| Compound | Symmetry | Case | Method | Remark | Result |
|---|---|---|---|---|---|
| Nb4GaTe6Se2 | Imm2 | neutral selenium vacancy, simulation box of 26 atoms | DFT (r2SCAN) | - | avg. 1NN radial relaxation around the defect (+ outward, − inward) -0.228 angstrom; largest displacement magnitude among host-lattice atoms 0.265 angstrom |
| Ga6Al2AsSb7 | P3m1 | neutral antisite gallium on the aluminum sublattice (site 1 of 2), 48-atom cell, chemical potentials of the pure elements | r2SCAN+D3(BJ) | doubtful: it includes the strain energy of another functional's geometry | defect formation enthalpy ΔH_f 0.1 eV |
| InAsS3 | - | neutral sulfur vacancy (next to 1 As and 2 In) in a sheet, simulation box of 20 atoms | SCAN | doubtful | electron affinity (EA) 4.6 eV |
| HfPdAgAl | F-43m | (110) facet, film thickness 11.4 Å | DFT (r2SCAN) | - | N(E) within ~0.2 eV of E_F 0.505 states/eV per atom |
| monoclinic MgWO4 | - | substitutional hafnium impurity at the tungsten site, 1 of 8 replaced | DFT (r2SCAN) | - | length of lattice vector a 4.691 angstrom; b 5.706 angstrom; c-axis length 4.974 angstrom; mean dopant–neighbour distance over the 6 closest atoms 2.069 angstrom; ΔV_atom/V_atom 1.529 % |
| NiHgF6 | R-3 | substitutional cadmium impurity at the mercury site, 1 of 4 replaced | hybrid DFT (HSE06) | doubtful: it includes the strain energy of another functional's geometry | substitutional energy -2.5 eV |
| Rh3Co4 | R-3m | - | PET-OMat-S (machine-learned potential) | - | mean atomic volume 12 Å^3/atom |
| Hg2ZnSe3 | P3m1 | neutral selenium vacancy (next to 3 Hg and 1 Zn), 24-atom cell, chemical potentials of the pure elements | AM05 | doubtful: it includes the strain energy of another functional's geometry | defect formation enthalpy ΔH_f 2.0 eV |